DFT results

| Formula | Symmetry | System | Theory | Remark | Result | expt. |
|---|---|---|---|---|---|---|
| LuInF6 | R-3 | - | the learned potential PET-MAD (at r2SCAN's structures) | - | formation energy by a learned potential -3.589 eV per atom; height above the mixture of other formulas by a learned potential 25 meV per atom; pressure by a learned potential at DFT's cell -0.8 GPa | - |
| CaMgP₄Si₂ | C2 | - | r2SCAN+rVV10 | - | volume 20.8 Å³ per atom | - |
| AsCaLi | P4/nmm | - | r2SCAN+rVV10 | - | density 3.29 g/cm³; energy above competing phases 19 meV/atom; cohesive energy 3.52 eV/atom | - |
| BBe₂N | P3̄m1 | - | r2SCAN | - | volume 6.8 Å³ per atom | - |
| dipotassium peroxide | Cmce | - | r2SCAN+rVV10 | - | density 2.48 g/cm³; energy above competing phases -99 meV/atom; cohesive energy 3.11 eV/atom | density = 2.4 g/cm³ |
| AgAs₅BiP₈Sb | Pnma | temperature: 300 | Boltzmann equation in r2SCAN | - | mean width of the phonons, as a share of their frequency, in r2SCAN at 300 K 4.3 % | - |
| Cs2RbAlAs2 | Ibam | - | r2SCAN+rVV10 | - | volume 35.2 Å³ per atom | - |
| H₃MgNi | Pm3̄m | at: R | r2SCAN, harmonic | - | lowest phonon at R (negative if imaginary) by r2SCAN -200 cm⁻¹ | - |
| Hg₄SiSr₆ | P4/mmm | - | r2SCAN | - | formation energy -0.51 eV per atom | - |
| SbBr3 | R-3 | - | r2SCAN+rVV10, calibrated | - | isomer shift of ¹²¹Sb -8.15 mm/s | - |
| CN₂SnY₄ | P3m1 | - | PBE | - | computed band gap 0.00 eV | - |
| As₂F₁₂Rb₂Si | R3̄ | gap: G0W0 | the Bethe-Salpeter equation (on r2SCAN's bands, from G0W0's gap) | - | computed photon energy of the first bright exciton (counted from G0W0's gap) 7.90 eV | - |
| B₂O₆PbZr | R3̄ | - | r2SCAN | - | net magnetic moment 0.00 μB per atom | - |
| ordered Cs₀.₅Rb₀.₅PdTe₂ | C222₁ | - | r2SCAN | - | formation energy -0.73 eV per atom | - |
| GaGeTe | R-3m | - | HSE06 | - | computed band gap 0.87 eV | - |
| Ca₅La₄Pd₆ | R3 | - | r2SCAN | - | density 5.71 g/cm³; energy above competing phases 18 meV/atom; cohesive energy 4.04 eV/atom; states at Fermi level 0.54 per eV per atom | - |
| CuOPTh | P4/nmm | - | PBEsol, at 300 K with vibrations | - | volume at 300 K with vibrations by PBEsol 15.40 Å³ per atom | - |
| Ba2RhSbO6 | Fm-3m | - | r2SCAN | - | computed band gap 0.00 eV | - |
| TaMoSe | P4/nmm | - | r2SCAN+rVV10 | - | density 10.74 g/cm³; energy above competing phases 159 meV/atom; cohesive energy 6.08 eV/atom; states at Fermi level 0.57 per eV per atom | - |
| CuO₄Tm₂ | I4/mmm | - | r2SCAN | 4f moments left out | largest atomic moment 0.48 μB; magnetisation 0.00 T; lead of parallel spins over the best other order -47 meV per magnetic atom | - |
| AlCa₂Na₅O₁₆P₄ | Cc | - | r2SCAN | - | electronic permittivity 2.44; lowest optical vibration at Γ 43 cm⁻¹; highest vibration at Γ, with the longitudinal shift 1181 cm⁻¹; mean frequency of the polar vibrations 109 cm⁻¹ | - |
| KNi₃S₂Tl | R3̄m | - | r2SCAN | the magnetic order is undecided | net magnetic moment 0.01 μB per atom | - |
| PdAg | P4/nmm | - | PBEsol | - | net magnetic moment 0.00 μB per atom | - |
| potassium metazirconate | C2/m | - | r2SCAN | - | formation energy -2.69 eV per atom | - |